cubic TiO2 [#225] (constrained to the ZrO2 lattice) was studied in GW (G₀W₀@PBE), where its computed smallest direct gap equals 2.263 eV. As measured, unstrained TiO2 (anatase, I41/amd) has a smallest direct gap of 3.5 eV.

Sr2AlTaO6 [P4/mmm] (+1.5% biaxial strain in the (001) plane, other dimensions held) was studied in SCAN, where its computed smallest direct gap equals 1.971 eV.